Task: estimate the DFT (r2SCAN) result for the (110) surface of ZrNi4Sn (F-43m).
Answer: WF 4.28 eV

Task: estimate the DFT (r2SCAN) result for LaBi2O4I (P4/mmm).
Answer: bulk modulus B 66 GPa

Task: estimate the DFT (r2SCAN) result for Ti3 W1 (P21/m, No. 11).
Answer: computed Eg 0.00 eV

Q: What does DFT (r2SCAN) give for As1 Cu3 S3 Se1 (Cm, No. 8)?
A: The heat of formation is -0.26 eV atom⁻¹.

Task: estimate the r2SCAN+U+rVV10, without spin-orbit coupling, over all directions result for La2 Mg1 Ni1 O6 (R-3, No. 148).
Answer: conduction-band effective mass 1.37 m_e

Task: estimate the hybrid DFT (HSE06) result for Sc2 Te3 (Fddd, No. 70).
Answer: computed minimum direct band gap 0.60 eV and computed Eg (with SOC) 0.25 eV

Q: What does DFT (r2SCAN) give for a (101) slab of Fe1 P4 Si4 (P1, No. 1) (NM calculation) (remark: may be polar)?
A: The γ_surf is 1.40 J/m2.

Q: What does r2SCAN+rVV10 give for a (001) slab of I5 In1 Pb2 (I4/mcm, No. 140) (remark: may be polar)?
A: The γ_surf is 0.27 J/m2.

Task: estimate the r2SCAN+rVV10 result for the (0001) surface of Ba2Mg7 (R-3m).
Answer: γ_surf 0.66 J/m2

Q: What does DFT (r2SCAN) give for a (210) slab of Ge1 Th1 (Pnma, No. 62)?
A: The γ_surf is 1.08 J/m2.

Task: estimate the DFT-PBEsol result for normal spinel MgAl2O4.
Answer: band gap temperature coefficient near 300 K at fixed lattice -0.552 meV/K, PBEsol high-frequency dielectric constant 3.10, PBEsol static relative permittivity εr 7.9 and mean polar-mode phonon energy ħω from DFT-PBEsol 98 meV
In experiments on it, the electronic permittivity is 2.95 (square of refractive index, labelled sodium D line) and the static permittivity is 8.6 (spinel, at 1 MHz).

Q: What does DFT (r2SCAN) give for Zr15GeO32 (P1)?
A: The total magnetic moment per atom is 0.00 Bohr magnetons per atom.

Q: What does DFT (r2SCAN) give for Ho5 S7 (C2/m, No. 12)?
A: The volumetric mass density is 6.49 g/cm3, the E_compound − E_competing phases is 3 meV/atom and the N(EF) is 0.11 per eV per atom.

Q: What does DFT (r2SCAN) give for BaIrZn3 (I4mm)?
A: The volumetric mass density is 8.01 g/cm3, the E_compound − E_competing phases is 187 meV/atom, the cohesive energy Ec is 2.93 eV atom⁻¹ and the N(EF) is 0.48 per eV per atom.

Q: What does DFT (r2SCAN) give for the (110) surface of Hf3Ni3Sb4 (I-43d)?
A: The adsorption energy of the undissociated CH4 molecule with the r²SCAN meta-GGA is -0.26 eV.

Task: estimate the DFT (r2SCAN) result for O7 Tl4 V2 (P-3m1, No. 164).
Answer: total magnetic moment per atom 0.00 Bohr magnetons per atom